DFT results

4H-silicon carbide, rhodium interstitial defect (Rh_i), 4H polytype, charge +2, spin 1/2, about Cs symmetry, nucleus: Si with 4 C at 1.87 to 1.90 Å, 4.02 Å from the atom with the most spin, mean of 2 alike by DD-PBE0 on HSE06 geometries (remark: the isotropic part lacks core polarization) → Si-29 contact hyperfine constant -11.4 MHz, anisotropic ²⁹Si hyperfine constant b (A∥ = a + 2b) -1.52 MHz
beta-silicon nitride, phosphorus-titanium pair (P_Si–Ti_Si), charge 0, spin 1/2, about C1 symmetry, nucleus: Si with 4 N at 1.67 to 1.74 Å, 2.98 Å from the atom with the most spin by HSE06 (remark: the isotropic part lacks core polarization) → Si-29 contact hyperfine constant -21.4 MHz, anisotropic ²⁹Si hyperfine constant b (A∥ = a + 2b) -1.55 MHz